First-principles data

CH3O adsorbed on Mo(321) precovered with 2.4 (Cp) per nm² (1.67 nm² cell) was studied in RPBE//rev-vdW-DF2 (remark: the same calculation in rev-vdW-DF2 missed its lab check on clean surfaces; the layer has a lower arrangement that the search missed; the clean surface's cell may differ in width), where its change in adsorption energy relative to the clean surface (positive = weaker binding) equals 0.66 eV. CH3CH2OH adsorbed on Ru(0001) already carrying 2.9 CH2CHCH2 adsorbates per square nanometre (1.02 nm² surface supercell) was studied in rev-vdW-DF2 (remark: this method missed its lab check on clean surfaces; it binds differently on the clean surface), where its change in adsorption energy relative to the clean surface (positive = weaker binding) equals 0.22 eV.